DFT results

When LaGaO<sub>3</sub> in P2<sub>1</sub>/m is calculated with r²SCAN, the density ρ is 6.09 g/cm3 and the crystal binding energy relative to isolated atoms is 5.72 eV per atom. Experiment gives LaGaO3 (perovskite, Pnma) a density of 7.208 g/cm³ (from unit-cell volume). When Sn<sub>3</sub>Se<sub>7</sub> in C2/m is calculated with PET-MAD, harmonic, on a structure that the potential relaxed and DFT didn't, the wavenumber of the lowest-lying q = 0 optical phonon computed with an ML potential (negative for an unstable mode) is 24 1/cm, the highest Γ-point phonon frequency without LO-TO splitting (machine-learning potential) is 284 1/cm, the minimum phonon frequency over cell-doubling q-points with a machine-learned interatomic potential (negative values denote imaginary frequencies) is -2 1/cm and the MLIP maximum phonon frequency is 285 1/cm. We ran r²SCAN on the (11-20) facet of Ta<sub>9</sub>Ir<sub>2</sub>Cu in P-3c1 and found that its surface formation energy is 3.09 J/m2. When CoCu<sub>2</sub>GeAs<sub>3</sub> in P4/nmm is calculated with r2SCAN+rVV10, the computed band gap E<sub>g</sub> is 0.00 eV. When BiSc<sub>2</sub>F<sub>3</sub> in P2/m is calculated with r2SCAN+rVV10, the net spin moment is 0.00 Bohr magnetons per atom. When La<sub>2</sub>BiS in P6<sub>3</sub>/mmc is calculated with r²SCAN, the net spin moment is 0.00 Bohr magnetons per atom. We ran r2SCAN+rVV10 on Mn<sub>2</sub>As<sub>2</sub>Se<sub>5</sub> in P-1 and found that its density ρ is 5.39 g/cm3 and its crystal binding energy relative to isolated atoms is 3.40 eV per atom. When BeWN<sub>2</sub> in P6<sub>3</sub>mc is calculated with r²SCAN, the K<sub>0</sub> is 307 GPa. We ran r²SCAN on Ti2VAl in Fm-3m and found that its average volume per atom is 16.0 Å³/atom. When Fe<sub>4</sub>Al<sub>4</sub>Ge in P4/m is calculated with r²SCAN, the E<sub>form</sub> is -0.10 eV per atom. When Zn3TeO6 in C2/c is calculated with HSE06, the computed minimum direct band gap is 3.32 eV. When Ca9Sn3O in P4/mmm is calculated with r²SCAN, the average volume per atom is 27.8 Å³/atom.